Computed values

r2SCAN on HSE06 geometries gives Sc at a substitutional site (ScSi) in Si-I (charge 0, spin 1/2, about Cs symmetry, nucleus: Si with 4 Si at 2.32 to 2.36 Å, 2.32 Å from the atom with the most spin) (remark: sensitive to the k-mesh; rough, as it's sensitive to the k-mesh; the isotropic part lacks core polarization) a Fermi-contact hyperfine coupling a for silicon-29 of 1.47 MHz and a ²⁹Si anisotropic hyperfine parameter b (with A∥ = a + 2b) of -2.66 MHz.

DD-PBE0 on HSE06 geometries predicts that the Si self-interstitial (Si_i) in 4H-SiC [P63mc] (4H polytype, charge -1, spin 1/2, about C1 symmetry, nucleus: Si with 4 C at 1.79 to 1.89 Å, 2.82 Å from the atom with the most spin) (remark: this charge is never the stable one; the isotropic part lacks core polarization) has a Fermi-contact hyperfine coupling a for silicon-29 of -18.2 MHz and a ²⁹Si anisotropic hyperfine parameter b (with A∥ = a + 2b) of -1.91 MHz.